Calculated properties

r2SCAN+rVV10 run on otherwise hydrogen-covered germanium (001)-(2×1) surface, reaction GeCl4(g) → GeCl3* + Cl* (dissociative adsorption; GeCl3 goes to the Ge atom and Cl to the Sn atom) at the two atoms of one dimer (bare Ge and bare Sn), surface cell area 2.56 nm² (remark: the saddle covers only part of the step) finished: TS distance between the two Ge atoms that become bonded = 4.04 Å, R(Cl-Sn) in the transition-state geometry, new bond = 2.92 Å, d(Ge–Cl) at the TS (bond cleaved) = 2.26 Å, minimum possible magnitude of the imaginary frequency at the saddle point = 126 cm-1
r2SCAN+rVV10 run on otherwise hydrogen-covered germanium (001)-(2×1) surface, reaction GeCl4(g) → GeCl3* + Cl* (dissociative adsorption) at the two atoms of one dimer (bare Ge and bare Ge), surface cell area 2.56 nm² finished: TS distance between the two Ge atoms that become bonded = 3.40 Å, R(Cl-Ge) in the transition-state geometry, new bond = 2.60 Å, d(Ge–Cl) at the TS (bond cleaved) = 2.23 Å, minimum possible magnitude of the imaginary frequency at the saddle point = 87 cm-1